We ran r2SCAN meta-GGA on rhombohedral Ba₄IrO₆ (R-3c) and found that its maximum local moment m_max is 0.46 Bohr magnetons, its saturation magnetisation μ_0M_s is 0.00 T and its energy of the lowest non-ferromagnetic order relative to the ferromagnetic state is -3 meV per magnetic atom.

When Tb3HfS6 (P21/m) is calculated with r²SCAN+rVV10 (remark: 4f moments left out; the magnetic order is undecided), the maximum local moment m_max is 0.14 Bohr magnetons, the saturation magnetisation μ_0M_s is 0.02 T, the magnitude of the spin polarization at the Fermi level is 37 % and the energy of the lowest non-ferromagnetic order relative to the ferromagnetic state is 3 meV per magnetic atom.

We ran r2SCAN meta-GGA on monoclinic Hg₂In₄MnSn₂ (P2/m) and found that its maximum local moment m_max is 3.83 Bohr magnetons, its saturation magnetisation μ_0M_s is 0.00 T, its magnitude of the spin polarization at the Fermi level is 0.00 % and its energy of the lowest non-ferromagnetic order relative to the ferromagnetic state is -10 meV per magnetic atom.

When orthorhombic Ba₂CuY (Cmcm) is calculated with r2SCAN meta-GGA, the maximum local moment m_max is 0.07 Bohr magnetons, the saturation magnetisation μ_0M_s is 0.00 T, the magnitude of the spin polarization at the Fermi level is 0.00 % and the energy of the lowest non-ferromagnetic order relative to the ferromagnetic state is -36 meV per magnetic atom.

When VS2 (P63/mmc) is calculated with HSE06+D3, the maximum local moment m_max is 0.95 Bohr magnetons, the saturation magnetisation μ_0M_s is 0.00 T and the energy of the lowest non-ferromagnetic order relative to the ferromagnetic state is -2 meV per magnetic atom.

We ran r2SCAN meta-GGA on cubic Co₄HfMg (F-43m) and found that its maximum local moment m_max is 1.64 Bohr magnetons, its saturation magnetisation μ_0M_s is 0.79 T, its magnitude of the spin polarization at the Fermi level is 61 % and its energy of the lowest non-ferromagnetic order relative to the ferromagnetic state is 62 meV per magnetic atom.

We ran r2SCAN meta-GGA on Co5Be3GeSi (P4/nmm) (remark: the magnetic order is undecided) and found that its maximum local moment m_max is 0.48 Bohr magnetons, its saturation magnetisation μ_0M_s is 0.01 T, its magnitude of the spin polarization at the Fermi level is 6 % and its energy of the lowest non-ferromagnetic order relative to the ferromagnetic state is -1 meV per magnetic atom.

When MnF2 (Pnma) is calculated with r²SCAN+U, the maximum local moment m_max is 4.28 Bohr magnetons, the saturation magnetisation μ_0M_s is 0.00 T and the energy of the lowest non-ferromagnetic order relative to the ferromagnetic state is -12 meV per magnetic atom. In the lab, MnF2 (rutile, P42/mnm) shows an ordered moment of 5 μB (for Mn).

When orthorhombic B₄HfV (Pbam) is calculated with HSE06 hybrid DFT, the maximum local moment m_max is 0.61 Bohr magnetons and the saturation magnetisation μ_0M_s is 0.15 T.

We ran r2SCAN meta-GGA on MnCo (Pm-3m) and found that its maximum local moment m_max is 3.02 Bohr magnetons, its saturation magnetisation μ_0M_s is 2.05 T, its magnitude of the spin polarization at the Fermi level is 85 % and its energy of the lowest non-ferromagnetic order relative to the ferromagnetic state is 48 meV per magnetic atom.

When Pb2Mn3Se3Br4 (C2/m) is calculated with r²SCAN+U+rVV10, the maximum local moment m_max is 4.50 Bohr magnetons, the saturation magnetisation μ_0M_s is 0.00 T and the energy of the lowest non-ferromagnetic order relative to the ferromagnetic state is -20 meV per magnetic atom.

We ran r2SCAN meta-GGA on monoclinic AgCoNiO₄Pd (P2/m) and found that its maximum local moment m_max is 0.99 Bohr magnetons, its saturation magnetisation μ_0M_s is 0.00 T, its magnitude of the spin polarization at the Fermi level is 0.00 % and its energy of the lowest non-ferromagnetic order relative to the ferromagnetic state is -6 meV per magnetic atom.